Simulation summary

## Cu(SO4)2 (C2/m, monoclinic)
r2SCAN+rVV10 shifted to the HSE06 gap results
refractive index at 589 nm: 2.22

## Fe3P6O20 (C2221)
r2SCAN+U shifted to the HSE06 gap results
refractive index at 589 nm: 1.15

## C18H4Cl4N4S4 (P-1, triclinic)
r2SCAN+rVV10 shifted to the HSE06 gap results
refractive index at 589 nm: 3.08

## RbAuBr3 (C2/m, monoclinic)
r2SCAN+rVV10 shifted to the HSE06 gap results
refractive index at 589 nm: 1.81

## KRuBr5 (P-1)
r2SCAN+rVV10 shifted to the HSE06 gap results
refractive index at 589 nm (at 11° from c): 3.01
refractive index at 589 nm (nearly perpendicular to the ac plane): 3.41
refractive index at 589 nm (at 9° from a): 3.95

## Cs4Nb3Si4O17 (C2/m, monoclinic)
r2SCAN shifted to the HSE06 gap results
refractive index at 589 nm: 1.39

## Ba6Rh5O15 (R32, rhombohedral)
r2SCAN shifted to the HSE06 gap results
refractive index at 589 nm: 2.14

## Mo2OF8 (C2/m, monoclinic)
r2SCAN+U+rVV10 shifted to the HSE06 gap results
refractive index at 589 nm: 1.68

## ordered ZrI1.5Br1.5 (P-62m, hexagonal)
r2SCAN+rVV10 shifted to the HSE06 gap results
refractive index at 589 nm: 1.84

## C26H12N4S2 (P-1, triclinic)
r2SCAN+rVV10 shifted to the HSE06 gap results
refractive index at 589 nm: 2.49

## LiBa3TcO6 (C2/c)
r2SCAN shifted to the HSE06 gap results
refractive index at 589 nm: 1.17

## Rb4LiCu3F12 (I4/mmm, tetragonal)
r2SCAN shifted to the HSE06 gap results
refractive index at 589 nm: 1.56

## Na2CeNdSe4 (P2/m, monoclinic)
r2SCAN+rVV10 shifted to the HSE06 gap results
refractive index at 589 nm (perpendicular to the bc plane): 2.18
refractive index at 589 nm (along b): 2.31
refractive index at 589 nm (along c): 2.32

## CaY3Ti4O12 (P1, triclinic)
r2SCAN+U shifted to the HSE06 gap results
refractive index at 589 nm (at 12° from c): 1.50
refractive index at 589 nm (at 41° from a): 1.97
refractive index at 589 nm (at 42° from b): 2.52

## Rb(O2)F2 (P-1)
r2SCAN+rVV10 shifted to the HSE06 gap results
refractive index at 589 nm: 2.52

## Ti2V4O9 (P-3c1)
r2SCAN+U shifted to the HSE06 gap results
refractive index at 589 nm: 2.78